Calculated properties

PET-OMAD-S (machine-learned potential) gives ZrTa5C6 [P2/m] (-2% biaxial strain parallel to (001)) an energy relative to the unstrained structure of 12.71 meV/atom and an average in-plane normal stress (+ tensile, − compressive) of -9.311 GPa.
PET-MAD-S 1.6+D3(BJ) (machine-learned potential) gives Ga2AlN3 [P3m1] (uniaxial strain ε = -2.4% along [11-20]) an energy relative to the unstrained structure of 6.420 meV/atom and a uniaxial stress (tension positive) of -7.894 GPa.
SevenNet-0 (machine-learned potential) gives Ta2O5 [Cmmm] (uniaxial strain ε = +4.5% along [100]) an energy relative to the unstrained structure of 20.20 meV/atom and a uniaxial stress (tension positive) of 10.21 GPa.
GFN1-xTB (tight binding) predicts that Si6GeSn5 [P3m1] (-3% biaxial strain in the (0001) plane, other dimensions held) has an energy relative to the unstrained structure of 22.34 meV/atom and an average in-plane normal stress (+ tensile, − compressive) of -4.928 GPa.
PET-MAD-S 1.6 (machine-learned potential) gives WGe2SiO8 [Immm] (-1.2% biaxial strain parallel to (001)) an energy relative to the unstrained structure of 5.841 meV/atom and an average in-plane normal stress (+ tensile, − compressive) of -8.544 GPa.
Stillinger-Weber (force field) gives CdZnSeTe [Pmm2] (+2% biaxial strain parallel to (001), zero out-of-plane strain) an energy relative to the unstrained structure of 8.089 meV/atom and an average in-plane normal stress (+ tensile, − compressive) of 2.244 GPa.
GGA-PBEsol gives K2Sr3La2O7 [Immm] (+2.4% uniaxial strain along [100], other dimensions held) an energy relative to the unstrained structure of 4.258 meV/atom and a uniaxial stress (tension positive) of 3.361 GPa.
GGA-PBE gives CrAlB3 [Cm] (-1% biaxial strain parallel to (001)) an energy relative to the unstrained structure of 2.883 meV/atom and an average in-plane normal stress (+ tensile, − compressive) of -5.086 GPa.
GGA-PBEsol gives Nb3MoO8 [Cmmm] (-3% biaxial strain parallel to (100), zero out-of-plane strain) (remark: doubtful) an energy relative to the unstrained structure of 47.39 meV/atom and an average in-plane normal stress (+ tensile, − compressive) of -23.25 GPa.
GGA-PBE gives rock-salt LaP [Fm-3m] (-1.5% biaxial strain parallel to (001)) an energy relative to the unstrained structure of 7.492 meV/atom and an average in-plane normal stress (+ tensile, − compressive) of -2.971 GPa.
SevenNet-l3i5+D3(BJ) (machine-learned potential) gives Mg2Zn2S3Se [P3m1] (+1.6% biaxial strain parallel to (0001)) an energy relative to the unstrained structure of 3.673 meV/atom and an average in-plane normal stress (+ tensile, − compressive) of 1.657 GPa.
GFN1-xTB (tight binding) predicts that GaAl2As3 [P3m1] (-2% biaxial strain parallel to (11-20)) has an energy relative to the unstrained structure of 6.551 meV/atom and an average in-plane normal stress (+ tensile, − compressive) of -2.356 GPa.
MACE-MPA-0 (machine-learned potential) predicts that Sr2ZrRuO6 [I4/m] (-4.5% biaxial strain parallel to (001)) has an energy relative to the unstrained structure of 46.75 meV/atom and an average in-plane normal stress (+ tensile, − compressive) of -13.16 GPa.
rVV10 gives In6AlP5As2 [R3m] (+3% biaxial strain parallel to (0001)) an energy relative to the unstrained structure of 17.06 meV/atom and an average in-plane normal stress (+ tensile, − compressive) of 3.247 GPa.
rev-vdW-DF2 gives WCr3O12 [Pm] (+1.2% biaxial strain in the (001) plane) an energy relative to the unstrained structure of 0.893 meV/atom and an average in-plane normal stress (+ tensile, − compressive) of 1.150 GPa.
MACE-MPA-0 (machine-learned potential) predicts that Fe2CoPd3Ni2 [Pmmm] (+1.5% biaxial strain parallel to (100)) has an energy relative to the unstrained structure of 3.500 meV/atom and an average in-plane normal stress (+ tensile, − compressive) of 2.795 GPa.